Calculated properties

CdRbScSe<sub>3</sub> [No. 63] by r²SCAN+rVV10 → low-frequency dielectric constant 18.7
Cl<sub>2</sub>ITl [No. 166] by HSE06 hybrid DFT → calculated smallest direct band-gap energy E<sub>g</sub>,dir 3.08 eV
BaIn<sub>4</sub>P<sub>4</sub>Sr [No. 164] by a fit to the RPA's screening (on r²SCAN's bands) → inverse screening length 1.19 Å⁻¹
tetragonal RbCrF3 perovskite [I4/mcm] by r²SCAN+rVV10 → maximum atomic magnetic moment μ<sub>max</sub> 3.08 Bohr magnetons, volume magnetization μ<sub>0M</sub> 0.00 T, energy change from FM to the most stable non-FM ordering -5 meV per magnetic atom
PrB6 [Pm-3m] by PBEsol, quasi-harmonic to first order → mean linear CTE (300–1000 K, PBEsol) 8.5 ppm/°C, orientationally averaged linear TEC α at room temperature (GGA-PBEsol) 6.5 ppm/°C, GGA-PBEsol mean Grüneisen coefficient at room temperature 1.50; vs experimental value: linear thermal expansion coefficient 7.5 10⁻⁶/K (293 to 1073 K)
Na<sub>3</sub>PO<sub>4</sub> (sodium orthophosphate) [No. 198] by r2SCAN meta-GGA → calculated band gap E<sub>g</sub> 4.56 eV
Br<sub>6</sub>Cu<sub>5</sub>Li [No. 156] by HSE06 hybrid DFT → calculated band gap E<sub>g</sub> 2.72 eV
NaLaS<sub>2</sub> (sodium lanthanum disulfide) [No. 227] by r2SCAN meta-GGA → mean linear thermal expansion coefficient at room temperature within the full quasi-harmonic approximation (r2SCAN) 20.5 ppm/°C, fraction of the positive contribution to thermal expansion canceled by modes with negative Grüneisen parameters at room temperature (r2SCAN) 1 %
Sc2TeS2 [Immm] by r2SCAN meta-GGA → volume per atom 25.2 Å3/atom
Na<sub>3</sub>PaTe<sub>4</sub> [No. 65] by r2SCAN meta-GGA → ε<sub>∞</sub> 6.89
BaCaO2 [R-3m] by HSE06 hybrid DFT → calculated smallest direct band-gap energy E<sub>g</sub>,dir 3.96 eV
O<sub>9</sub>Si<sub>4</sub>Tl<sub>2</sub> [No. 176] by r2SCAN meta-GGA → m*<sub>DOS</sub>,e 1.25 m0, effective electron mass m<sub>n</sub>* in the direction of lowest mass 0.33 m0, electron effective mass in the heaviest direction 2.18 m0, CB to CB+1 separation ΔE at the CBM k-point 0.98 eV, hole DOS mass 2.82 m0, smallest principal effective mass of holes 1.25 m0